Calculated properties

With HSE06 ΔSCF on r2SCAN+rVV10 geometries, we obtain for a surface P atom (bonded to H and 3 In; 0.4 Å below the adsorbate-free surface's top heavy atom) beside the adsorbed product of the step NH3 → NH2* + H* (NH3 dissociates at a bond to H) on bare InP(110) (coverage 0.68 per nm²) (remark: its lab check passed, but had no case like this; the product may have lower forms) a core-level P 2p3/2 binding energy (from the vacuum level of the adsorbate-free surface, calibrated to one measured line) of 134.03 eV and a core-level P 2p3/2 binding-energy shift (relative to the substrate's own line) of 0.69 eV.
Calculations on the reaction of aqueous OH⁻ with Si(SiH3)3-Cl (a cluster model of Si after halogen etching) that breaks the Si-Cl bond (1 further explicit water, etchant at 1 mol/L, direct path with no adduct) with LC-ωPBE-D3(BJ)/SMD//B3LYP-D4 (remark: this method missed its lab check; rough, as its top isn't a saddle; with so few waters the barrier may be far off) yield a Gibbs energy barrier at 25 °C (largest rise from the reactants or any minimum reached first) of 32.1 kJ/mol and a log10 of the Eyring rate per bond in s⁻¹ (25 °C, 1 mol/L of etchant) of 7.2.
Calculations on the oxidative addition reaction W(CO)5 + H2S → WH(SH)(CO)5 in the gas phase with r2SCAN-D4//ωB97X-D3(BJ) (remark: the same calculation in ωB97M-V missed its lab check on transition metals' reaction enthalpies; the path may end in a higher isomer of the product) yield a reaction enthalpy at 298 K of -61.9 kJ/mol.
With harmonic transition-state theory on rev-vdW-DF2, we obtain for the reaction MoH2Cp2* → MoHCp2* + H* on Mo(321) precovered with 6.6 CO per nm² (1.67 nm² cell) (remark: this method missed its lab check on clean surfaces' barriers; an adsorbate's ring lies on the surface, and has nearly left its metal; may be too fast, as any rise to the separated fragments isn't counted) a log10 of the forward rate constant in s⁻¹ (200 °C) of 9.3, a log10 of the forward rate constant in s⁻¹ (300 °C) of 10.0 and a log10 of the forward rate constant in s⁻¹ (400 °C) of 10.5.
Calculations on an O atom (bonded to 1 In and 2 Ga at 1.83 to 2.07 Å) in amorphous In-Ga-Zn oxide (In:Ga:Zn = 1:4:1) (defect-free, quenched sample 8) with r²SCAN (remark: such values missed their lab check; a learned potential made the glass) yield a quadrupole coupling C_Q of ¹⁷O of 5.86 MHz and a field-gradient asymmetry η of 0.20.
Calculations on gaseous tBuCOOH (name: pivalic acid) with binary-encounter-Bethe (BEB) theory on G0W0 levels//ωB97X-D3(BJ) (remark: not checked against measurements) yield a total electron-impact ionization cross section at 100 eV of 16.2 Å², a total electron-impact ionization cross section at 200 eV of 13.2 Å², a total electron-impact ionization cross section at 500 eV of 7.90 Å² and a total electron-impact ionization cross section at 1000 eV of 4.83 Å².
Calculations on Sc migration by the vacancy mechanism in W (Im-3m) (on W's site, paired with a vacancy of W) with r²SCAN (remark: not checked against measurements) yield a migration barrier (in all three dimensions) of 1.89 eV, a top of the highest hop in which the guest moves (above the lowest guest-vacancy pair) of 0.88 eV and a solute-vacancy binding energy (positive if they attract) of 0.10 eV.
Calculations on BAs (F-43m) with Zn on 3.12% of the B sites (1.1×10²¹ cm⁻³) (periodic array of neutral dopants, at the undoped r2SCAN lattice, no spin-orbit coupling) with TASK on r2SCAN geometries (remark: not checked against measurements) yield a shift on doping of the lowest level into which the valence band edge splits of -1.183 eV, a spectral weight of the lowest level into which the valence band edge splits of 11 %, a shift on doping of the second-lowest level into which the valence band edge splits of 0.245 eV and a spectral weight of the second-lowest level into which the valence band edge splits of 87 %.
With r²SCAN, we obtain for O vacancy close to the Ge(001)/GeO2 interface (distance to interface 1 = 4.1 Å, in a-GeO2, Ge coordination number 2) (remark: one site in one model; shallow levels aren't counted) a stable charge across the gap of Ge of 0.00 e.
Calculations on H/GaN(10-10) with 8.1 H atoms nm⁻² adsorbed on the originally clean surface (lateral cell area of 0.99 nm²) with r2SCAN+rVV10 yield a mean Bader charge (added H bonded to 1 Ga) of -0.41 e and a mean H-Ga bond length (added H bonded to 1 Ga) of 1.558 Å.
With r2SCAN on HSE06 geometries, we obtain for a defect pair of B on the Si site and Hf on the Si site in alpha-quartz SiO2 (P3221) (charge 0, spin 1/2, about C1 symmetry, nucleus: Si with 4 O at 1.60 to 1.61 Å, 4.26 Å from the atom with the most spin) a net spin on the atom (in its Voronoi cell) of 0.001 electrons.
With a mean-field microkinetic model on rev-vdW-DF2 (worse than guessing on published processes), we obtain for thermal Ir ALD on Ir(100) (Ir(hfac)(CO)2/purge/H2/purge) (doses: 10 Pa for 2 s then 100 Pa for 10 s, with 5 s purges, hfac: hexafluoroacetylacetonate) (remark: this model missed its lab check; the model has no sink for the precursor's carbon, so any that stays limits growth; no sign that the precursor is stable; the precursor may go on decomposing, so the real window may end far lower; the film may be impure) a highest temperature of the ALD window (scanned from 50 to 400 °C) of 400 °C.
Calculations on P on Si's site next to vanadium (V, which isn't a vacancy) on Si's site in 4H-SiC (P63mc) (4H polytype, charge +1, C1 symmetry) with RPBE at r2SCAN's lattice yield a mean distance from P to 4 C neighbours (for the defect's P) of 1.816 Å.
Calculations on an O vacancy filled by one H in amorphous In-Sn-Zn oxide, In:Sn:Zn atomic ratio 4:1:1 with r²SCAN (remark: a learned potential made the glass; not checked against measurements; leaves out levels buried in the valence band; some of its traps are shallow in r2SCAN, and may ionise in a larger cell) yield a standard deviation over sites of the filled Kohn-Sham defect level (charge -1) of 0.44 eV.
With CCSD(T)//ωB97X-D3(BJ), we obtain for the gas-phase ligand-exchange reaction SnH(CH3)3 + BH3 → SnH2(CH3)2 + BH2CH3 (remark: not checked against measurements) a reaction enthalpy at 298 K of -23.3 kJ/mol.
With HSE, we obtain for a Mo interstitial in GaAs (most stable configuration on the diffusion path) (remark: the same calculation in r2SCAN missed its lab check) a relaxation volume (charge +2, Fermi level at the valence band top) of 12.5 Å³ and a relaxation volume (charge +2, Fermi level at the conduction band bottom) of 50.0 Å³.
With rev-vdW-DF2, we obtain for Nb in place of one Rh atom 4.3 Å below the Rh(111) surface a height of Nb above the clean surface's top atoms of -4.32 Å, a displacement of Nb from the lattice site of 0.02 Å, a distance from Nb to the nearest Rh of 2.67 Å, a Bader charge of Nb of 1.40 e and a largest displacement of a host atom of 0.07 Å.
Calculations on a Cl atom (in Cl3Ti; bonded to Ti, and to La of the surface; accepting 2 H bonds from O; one of 2 alike) of the adsorbed product of the step O-H* + TiCl4 → O-TiCl3* + HCl on La2O3(0001) (hexagonal, hydroxylated, 10.0 OH/nm²) (coverage 0.83 × 10¹⁴ cm⁻²) with PBEsol ΔSCF on r2SCAN+rVV10 geometries (remark: not checked against measurements; one of several forms of this termination; the surface is metastable, as it has a lower form; the product may have lower forms; a little less sure, as it converged slowly) yield a core-level Cl 2p3/2 binding-energy shift (relative to Cl bonded to Ti in gaseous TiCl4) of -4.00 eV.
Calculations on a defect pair of Ga on the Al site and a H interstitial in AlN (charge -1, Cs symmetry, local vibrational mode: the 3rd highest of 3) with r²SCAN yield a harmonic wavenumber of 1384 cm-1 and a harmonic wavenumber (D in place of the defect's H) of 1012 cm-1.
Calculations on an O atom (bonded to 1 Ga and 2 Zn; to 2 Ga and 2 Zn without the defect; 3.27 Å from the defect) at an O vacancy (charge 0; the missing O was bonded to 3 Ga; nearest metals Ga at 1.3 Å, Ga at 1.8 Å, Ga at 2.9 Å, Zn at 3.4 Å and Ga at 3.5 Å) in a-Ga-Zn-O (cation ratio Ga:Zn = 2:1) with r²SCAN (remark: such values missed their lab check; a learned potential made the glass; includes a lasting rearrangement of the glass) yield a quadrupole coupling C_Q of ¹⁷O of 4.87 MHz and a field-gradient asymmetry η of 0.47.
With r2SCAN+rVV10 on r2SCAN geometries, we obtain for interstitial Ir in amorphous Ta3N5 (net charge +2, Fermi energy at midgap, cell average over ground-state sites) (remark: not checked against measurements; a learned potential made the glass; charge or spin leaves the guest in some cells) a solution energy (against bulk Ir) of 0.15 eV and a solution energy (against a free Ir atom) of -7.42 eV.
With PBEsol on HSE06 geometries, we obtain for an O vacancy (charge +1; spin moment 1 μB; 4.6 Å into the amorphous SiO2 from the interface; nearest its centre are Si at 2.1 Å, O at 2.7 Å and O at 2.8 Å) in a stack of SiO2 film on (1-100)-oriented 4H-SiC (remark: atoms' shifts narrowly missed their lab check; one small model of the interface; atoms move off their sites) an initial-state Si 2p binding-energy shift caused by the defect (one atom 2.1 Å from the defect's centre) of -0.45 eV, an initial-state O 1s binding-energy shift caused by the defect (one atom 2.7 Å from the defect's centre) of 0.30 eV, an initial-state O 1s binding-energy shift caused by the defect (one atom 2.8 Å from the defect's centre) of 0.28 eV, an initial-state O 1s binding-energy shift caused by the defect (one atom 3.0 Å from the defect's centre) of 0.30 eV, an initial-state O 1s binding-energy shift caused by the defect (one atom 3.1 Å from the defect's centre) of 0.83 eV and an initial-state O 1s binding-energy shift caused by the defect (one atom 3.3 Å from the defect's centre) of 0.02 eV.
With r²SCAN, we obtain for an O atom (bonded to 2 In and 2 Ga; 3.95 Å from the defect) at interstitial H (charge +1; as a hydroxyl; nearest metals Ga at 2.4 Å, In at 2.6 Å, Ga at 2.7 Å, Ga at 2.9 Å and Ga at 3.0 Å) in a-In-Ga-O (cation ratio In:Ga = 1:5) (remark: such values missed their lab check; a learned potential made the glass) a quadrupole coupling C_Q of ¹⁷O of 1.77 MHz and a field-gradient asymmetry η of 0.83.
Calculations on gaseous SiF3(hmds)⁺ (doublet, cation of: (bis(trimethylsilyl)amino)trifluorosilane) with ωB97X-D3(BJ) yield a Hirshfeld charge on the central Si atom of 0.67 e, a Hirshfeld charge on each F atom of -0.14 e, a Hirshfeld charge on the bis(trimethylsilyl)amido ligand of 0.75 e, a Hirshfeld spin population on the central Si atom of 0.05, a Hirshfeld spin population on each F atom of 0.01 and a Hirshfeld spin population on the bis(trimethylsilyl)amido ligand of 0.93.
With HSE06//r2SCAN+rVV10, we obtain for a reorganized amorphous Al2O3 surface with fluorine after HF adsorption to a coverage of 7.2 nm⁻² (lateral cell area of 1.11 nm²) (remark: a rebuilt layer, which a real surface needn't reach; one patch of a glass that a learned potential made) a shift of the vacuum level from the unmodified surface (against the potential deep in the slab) of -0.73 eV.
With DD-r2SCAN, we obtain for Pb on Zn's site in zinc-blende ZnSe (F-43m) (net spin 1 μB at charge +1 and 0 μB at charge 0) a mass-weighted displacement ΔQ between the charge states (+1/0) of 2.36 amu^½ Å and a largest displacement of an atom between the charge states (+1/0) of 0.10 Å.
Calculations on the reaction ScCp2Cl* → ScCpCl* + (Cp)* on Al/Sc-terminated Al3Sc(111) precovered with 6.9 CH3 per nm² (simulation cell of 2.03 nm² in the surface plane) with r2SCAN+rVV10//rev-vdW-DF2 (remark: the same calculation in rev-vdW-DF2 missed its lab check on clean surfaces' barriers; the barrier may be far too high, as the path may not begin at the reactant's lowest pose; DFT didn't follow the whole path; it binds differently on the clean surface; the clean surface's value is doubtful) yield an energy of the transition state less that on the clean surface, both relative to the gas of 2.14 eV.
Calculations on interstitial cobalt at a coherent (111) twin boundary in Ge (Fd-3m) (in the q = +1 charge state) with r²SCAN yield a Bader charge of Co (on the lowest site in the fault) of 0.20 e, a distance from Co to its nearest atom (on the lowest site in the fault) of 2.315 Å, a Bader charge of Co (far from the fault) of 0.37 e and a distance from Co to its nearest atom (far from the fault) of 2.516 Å.
With r2SCAN ΔSCF on r2SCAN+rVV10 geometries, we obtain for a C atom (in C4H10Ga; bonded to 2 H, C and Ga; one of 2 alike) of reacted GaEt3 (split into C4H10Ga (on O) and C2H5CuO (with CuO from the slab, with no bond to the surface)) on clean Cu2O(111) slab (coverage 0.81 × 10¹⁴ cm⁻²) (remark: its lab check passed, but had no case like this; another termination may be more stable; the surface is metastable, as it has a lower form; includes a rearrangement of the slab; other products may be lower) a core-level C 1s binding energy (from the vacuum level of the adsorbate-free surface, calibrated to one measured line) of 288.82 eV.
With rev-vdW-DF2, we obtain for the band of the rock of CH3 bonded to C (mixed with the rock of CH2 bonded to two C; rock of CH2 bonded to C and Si; one mode per cell) at the reacting site after the step Si-H* + Si(nPr)Cl3 → Si-Si(nPr)Cl2* + HCl on H-saturated Si(100)-2×1 (two H per dimer, one on each Si) (lateral cell size 1.2 nm²) (remark: the product may have lower forms) a harmonic wavenumber of 781 cm-1.
Calculations on the short-circuited Ru(0001)/Pca2_1-Hf0.5Zr0.5O2(111)/Ru(0001) heterostructure (6 cation planes thick, ordered alloy, hcp Ru strained to fit the film, abrupt single-domain model, polarization counted from cubic fluorite, with Ta in place of the metal of the electrode's first plane at its top interface, polarized away from the top interface, at the interface that the polarization points toward) with r2SCAN+rVV10 (remark: not checked against measurements; an electrode reconstructed) yield a distance from the film's outermost cations to the electrode's first plane of 2.77 Å, a buckling of the electrode's first plane of 0.15 Å, a Bader charge of the nearer half of the electrode of -0.88 e/nm², a mean Bader charge of the film's outermost O of -1.27 e and a greatest height of the film's O beyond its outermost cations of 0.76 Å.
Calculations on a shorted capacitor of wurtzite Al0.67Sc0.33N (0001) between Pt(111) electrodes (8 cation planes thick, ordered alloy with zigzag chains of the rarer cation, fcc Pt strained to fit the film, abrupt single-domain model, with 1 N removed and 1 O added for each outermost cation at its top interface) with r2SCAN+rVV10 (remark: not checked against measurements; a band edge is near the Fermi level in r2SCAN+rVV10, so carriers may spill into the film; such voltages were far off in lab checks, mostly with the wrong sign) yield a built-in voltage (top electron barrier minus bottom, at zero displacement field) of -1.11 V.